Simulation summary

GaTaC2 (P3m1), constrained to the GaVC2 lattice | GGA-PBE | average distance from each atom to its closest neighbor: 1.983 Å | ⟨d_NN⟩ (Ta site, 4-fold coordination): 2.018 Å
Ga2Pb (Fd-3m), constrained to the Au2Pb lattice | GGA-PBE | average distance from each atom to its closest neighbor: 3.040 Å | ⟨d_NN⟩ (Ga site, 6-fold coordination): 2.874 Å
InS, sheet | GGA-PBEsol | average distance from each atom to its closest neighbor: 2.514 Å | thickness t measured between outermost atomic centres: 5.156 Å | a-axis lattice constant: 3.833 Å | ⟨d_NN⟩ (S site, 3-fold coordination): 2.514 Å
HfZrTi4N6 (C2), +3.38% shear, axes [001] and [010] | GGA-PBEsol | average distance from each atom to its closest neighbor: 2.111 Å | minimum distance from N to its nearest neighbors: 2.071 Å | first-shell N bond distance (max.): 2.247 Å
Fe5Co4Ni (Cmmm), (001) plane strained biaxially by +2.4%, remaining dimensions unchanged | GGA-PBEsol | average distance from each atom to its closest neighbor: 2.454 Å | minimum distance from Fe to its nearest neighbors: 2.450 Å | first-shell Fe bond distance (max.): 2.475 Å
Zr3Al3C5 (P63/mmc), -4.5% biaxial strain in the (10-10) plane, other dimensions held | r2SCAN meta-GGA | average distance from each atom to its closest neighbor: 2.074 Å | minimum distance from Al to its nearest neighbors: 1.889 Å | first-shell Al bond distance (max.): 2.016 Å
Mo2CoNi2 (I4mm), constrained to the Fe2CoNi2 lattice | GGA-PBEsol | average distance from each atom to its closest neighbor: 2.375 Å | ⟨d_NN⟩ (Mo site, 12-fold coordination): 2.588 Å
ZrGeSi2O8 (P2/m), (100) plane strained biaxially by +2%, remaining dimensions unchanged | GGA-PBE | average distance from each atom to its closest neighbor: 1.873 Å | minimum distance from Si to its nearest neighbors: 1.827 Å | first-shell Si bond distance (max.): 1.885 Å
CsRbCa2I6 (P4/mmm), constrained to the CsRbPb2I6 lattice | GGA-PBEsol | average distance from each atom to its closest neighbor: 3.385 Å | ⟨d_NN⟩ (Ca site, 6-fold coordination): 3.128 Å
LaYO3 (P3m1), -1.5% biaxial strain in the (10-10) plane, other dimensions held | GGA-PBEsol | average distance from each atom to its closest neighbor: 2.291 Å | minimum distance from O to its nearest neighbors: 2.191 Å | first-shell O bond distance (max.): 3.082 Å
TiTaO4 (Cmmm), uniaxial ε_[010] = -3%, ε_⊥ = 0 | GGA-PBE | average distance from each atom to its closest neighbor: 1.990 Å | minimum distance from Ti to its nearest neighbors: 1.976 Å | first-shell Ti bond distance (max.): 2.017 Å
gamma′-Fe4N (Pm-3m) | GGA-PBEsol (remark: doubtful) | average distance from each atom to its closest neighbor: 2.025 Å | a-axis lattice constant: 3.740 Å | mean distance between the Fe site and its first-shell neighbors: 2.386 Å [observed: a = 3.797 Å (γ' (cubic))]
AsSbSeTe2, 2D slab, biaxial in-plane strain ε = +3% | GGA-PBE | average distance from each atom to its closest neighbor: 2.934 Å | thickness t measured between outermost atomic centres: 6.678 Å | minimum distance from Sb to its nearest neighbors: 3.003 Å | first-shell Sb bond distance (max.): 3.024 Å
TaWS4 (P-6m2), on the lattice of TaWSe4 | rev-vdW-DF2 | average distance from each atom to its closest neighbor: 2.482 Å | ⟨d_NN⟩ (S site, 3-fold coordination): 2.482 Å
Ag6MnO4 (P63mc), on the lattice of Na6MnO4 | GGA-PBEsol | average distance from each atom to its closest neighbor: 2.091 Å | ⟨d_NN⟩ (Ag site, 3-fold coordination): 2.485 Å
CsCl-type ScAl, (001) plane strained biaxially by -1.5%, remaining dimensions unchanged | GGA-PBEsol | average distance from each atom to its closest neighbor: 2.867 Å | minimum distance from Sc to its nearest neighbors: 2.867 Å | first-shell Sc bond distance (max.): 2.867 Å
Ti2IrNiSi2 (P21/m), +1.5% uniaxial strain along [001], other dimensions held | GGA-PBE | average distance from each atom to its closest neighbor: 2.450 Å | minimum distance from Si to its nearest neighbors: 2.320 Å | first-shell Si bond distance (max.): 2.704 Å
RuCoPtSi6 (Imm2) | GGA-PBE (remark: doubtful) | average distance from each atom to its closest neighbor: 2.360 Å | unit-cell edge length b: 5.926 Å | unit-cell edge length c: 11.52 Å | ⟨d_NN⟩ (Pt site, 8-fold coordination): 2.527 Å
Co3SeSn2Te (R3m), (10-10) plane strained biaxially by -4.5%, remaining dimensions unchanged | GGA-PBEsol | average distance from each atom to its closest neighbor: 2.355 Å | minimum distance from Te to its nearest neighbors: 2.362 Å | first-shell Te bond distance (max.): 2.373 Å
Hf2ZrTaO8 (Pmm2), +1% biaxial strain in the (001) plane, other dimensions held | GGA-PBE | average distance from each atom to its closest neighbor: 2.073 Å | minimum distance from Ta to its nearest neighbors: 2.052 Å | first-shell Ta bond distance (max.): 2.058 Å
ordered Sn0.5Ge0.5S (Pmc21), constrained to the SnGeSe2 lattice | rev-vdW-DF2 | average distance from each atom to its closest neighbor: 2.516 Å | ⟨d_NN⟩ (S site, 3-fold coordination): 2.602 Å
YNi4Al (P-6m2), (10-10) plane strained biaxially by +2%, remaining dimensions unchanged | GGA-PBE | average distance from each atom to its closest neighbor: 2.529 Å | minimum distance from Al to its nearest neighbors: 2.460 Å | first-shell Al bond distance (max.): 2.483 Å
Ga2BAs3 (P3m1), (0001) plane strained biaxially by +2%, remaining dimensions unchanged | GGA-PBE | average distance from each atom to its closest neighbor: 2.317 Å | minimum distance from As to its nearest neighbors: 2.087 Å | first-shell As bond distance (max.): 2.505 Å
Sc2CO (R-3m), (0001) plane strained biaxially by +1.6%, remaining dimensions unchanged | r2SCAN meta-GGA | average distance from each atom to its closest neighbor: 2.301 Å | minimum distance from O to its nearest neighbors: 2.353 Å | first-shell O bond distance (max.): 2.353 Å
ZrNbN2 (P-6m2), (0001) plane strained biaxially by +3%, remaining dimensions unchanged | GGA-PBE | average distance from each atom to its closest neighbor: 2.279 Å | minimum distance from Nb to its nearest neighbors: 2.262 Å | first-shell Nb bond distance (max.): 2.262 Å
CrVS4 (Cmmm), constrained to the CrMnS4 lattice | GGA-PBE | average distance from each atom to its closest neighbor: 2.317 Å | ⟨d_NN⟩ (V site, 6-fold coordination): 2.334 Å
Sc3InGa2N6 (Cm), +1.5% biaxial strain in the (001) plane, other dimensions held | GGA-PBEsol | average distance from each atom to its closest neighbor: 2.170 Å | minimum distance from Ga to its nearest neighbors: 2.112 Å | first-shell Ga bond distance (max.): 2.227 Å
Co2Ni2Cu (R3m), (0001) plane strained biaxially by +1.5%, remaining dimensions unchanged | DFT-LDA | average distance from each atom to its closest neighbor: 2.427 Å | minimum distance from Cu to its nearest neighbors: 2.461 Å | first-shell Cu bond distance (max.): 2.497 Å
chalcopyrite AgAlTe2, uniaxial ε_[100] = +3%, ε_⊥ = 0 | DFT-LDA | average distance from each atom to its closest neighbor: 2.661 Å | minimum distance from Ag to its nearest neighbors: 2.741 Å | first-shell Ag bond distance (max.): 2.743 Å
Li8HfO6 (R-3), uniaxial ε_[0001] = +3%, ε_⊥ = 0 | GGA-PBE | average distance from each atom to its closest neighbor: 1.956 Å | minimum distance from Li to its nearest neighbors: 1.910 Å | first-shell Li bond distance (max.): 2.148 Å
Hf2ZrTiN4Br4, 2D slab, biaxial in-plane strain ε = +2.25% | r2SCAN meta-GGA | average distance from each atom to its closest neighbor: 2.296 Å | thickness t measured between outermost atomic centres: 5.702 Å | minimum distance from N to its nearest neighbors: 2.015 Å | first-shell N bond distance (max.): 2.202 Å
WMoSTe3 (P3m1), +2.4% shear strain between [11-20] and [0001] | rVV10 | average distance from each atom to its closest neighbor: 2.662 Å | minimum distance from Te to its nearest neighbors: 2.742 Å | first-shell Te bond distance (max.): 2.770 Å